{"formula": "SiGe", "sg": "Amm2", "case": "under +1.5% of biaxial strain in the (10-10) plane", "expt.": "Si0.5Ge0.5 (alloy, amorphous): optical gap 1.45 eV (film, hydrogenated a-Si,Ge:H, about 50 at.% Ge, glow discharge, Tauc plot)", "xc": "hybrid DFT (HSE06)", "calculated widest DOS gap near the Fermi level EF [eV]": 0.856, "calculated occupied-unoccupied gap [eV]": 0.856}
{"formula": "ordered WSe1.5Te0.5", "case": "selenium-site sulfur (SSe) (site 1 of 3) in a sheet, 8.33% S-doped", "xc": "hybrid DFT (HSE06)", "remark": "doubtful", "valence band maximum below the vacuum level [eV]": 5.46}
{"formula": "MgS2", "sg": "Pa-3", "case": "(001) surface, 12.1 Å film", "xc": "TM", "E_vac − E_CBM [eV]": 2.95}
{"formula": "TaMoN", "sg": "Cm", "case": "(010) surface, 4.4 Å film", "xc": "PET-OMAD-S (machine-learned potential)", "surface energy σ [J/m^2]": 2.85}
{"formula": "benitoite-type BaSi4O9", "case": "silicon-site tungsten (WSi) (4-fold site), site fraction 1/8", "xc": "DD-RSH-CAM", "remark": "doubtful", "calculated widest DOS gap near the Fermi level EF [eV]": 5.167}
{"formula": "Fe1 Mg1 Pt1 Rh1 (110)", "sg": "F-43m", "case": "film 8.6 angstroms in thickness", "xc": "DFT (PBEsol)", "total magnetic moment per atom [Bohr magnetons per atom]": 1.00}
{"formula": "Ga1 Mn1 Rh2", "sg": "Fm-3m", "xc": "hybrid DFT (HSE06)", "calculated VBM–CBM gap [eV]": 0.00}
{"formula": "Nb2 Ta2 Ti1 (100)", "sg": "C2/m", "case": "film 13.4 angstroms in thickness", "xc": "SG4", "E_vac − EF [eV]": 3.81}
{"formula": "Be1 Se4 Zn3 (11-20)", "sg": "R3m", "case": "film 3.9 angstroms in thickness", "xc": "DFT (r2SCAN)", "valence band maximum below the vacuum level [eV]": 6.22}
{"formula": "ordered YTa0.5Nb0.5Si", "sg": "P-4m2", "case": "neutral missing yttrium atom (VY), calculated in a cell of 24 atoms", "xc": "r2SCAN+SOC", "density of electronic states g(E) within roughly 0.4 eV on either side of the Fermi level [states/eV per atom]": 0.593}
{"formula": "KCNSe", "sg": "Pbcm", "case": "(010) surface, 6.7 Å film", "xc": "HSE06@PBE", "valence band maximum below the vacuum level [eV]": 6.35}
{"formula": "Mn3 Sn1", "sg": "P63/mmc", "xc": "DFT (r2SCAN)", "total magnetic moment per atom [Bohr magnetons per atom]": 2.82}